DFT results

When an isolated neutral Lu–Bi atom pair (best candidate found for the electronic ground state) is calculated with scalar-relativistic r2SCAN, the energy of the next electron configuration found above the lowest at 2.4 Å separation is 0.63 eV and the energy of the next electron configuration found above the lowest at 2.6 Å separation is 0.20 eV. When an isolated neutral C–Te atom pair (best candidate found for the electronic ground state) is calculated with scalar-relativistic r2SCAN, the energy of the next electron configuration found above the lowest at 1.1 Å separation is 0.72 eV. We ran scalar-relativistic r2SCAN on an isolated neutral Pd–Lu atom pair (best candidate found for the electronic ground state) and found that its energy of the next electron configuration found above the lowest at 1.5 Å separation is 0.36 eV, its energy of the next electron configuration found above the lowest at 1.6 Å separation is 0.55 eV and its energy of the next electron configuration found above the lowest at 1.8 Å separation is 0.86 eV. We ran scalar-relativistic r2SCAN on an isolated pair of neutral Ba and Hg atoms (lowest electronic state found) and found that its energy of the next electron configuration found above the lowest at 3.5 Å separation is 0.18 eV. We ran scalar-relativistic r2SCAN on an isolated pair of neutral Rh and Os atoms (lowest electronic state found) and found that its energy of the next electron configuration found above the lowest at 0.9 Å separation is 0.12 eV, its energy of the next electron configuration found above the lowest at 1 Å separation is 0.12 eV, its energy of the next electron configuration found above the lowest at 1.1 Å separation is 0.11 eV, its energy of the next electron configuration found above the lowest at 1.2 Å separation is 0.53 eV, its energy of the next electron configuration found above the lowest at 1.3 Å separation is 0.88 eV and its energy of the next electron configuration found above the lowest at 1.6 Å separation is 0.61 eV. When an isolated neutral Cl–Sr atom pair (best candidate found for the electronic ground state) is calculated with scalar-relativistic r2SCAN, the energy of the next electron configuration found above the lowest at 1 Å separation is 0.91 eV, the energy of the next electron configuration found above the lowest at 1.1 Å separation is 0.57 eV, the energy of the next electron configuration found above the lowest at 1.2 Å separation is 0.19 eV and the energy of the next electron configuration found above the lowest at 1.3 Å separation is 0.28 eV. We ran scalar-relativistic r2SCAN on an isolated neutral H–Mn atom pair (best candidate found for the electronic ground state) and found that its energy of the next electron configuration found above the lowest at 1.2 Å separation is 0.56 eV and its energy of the next electron configuration found above the lowest at 1.3 Å separation is 0.30 eV. We ran scalar-relativistic r2SCAN on an isolated neutral Mo–Ir atom pair (best candidate found for the electronic ground state) and found that its energy of the next electron configuration found above the lowest at 1.4 Å separation is 0.89 eV, its energy of the next electron configuration found above the lowest at 1.5 Å separation is 0.94 eV, its energy of the next electron configuration found above the lowest at 1.6 Å separation is 0.98 eV and its energy of the next electron configuration found above the lowest at 2 Å separation is 0.62 eV.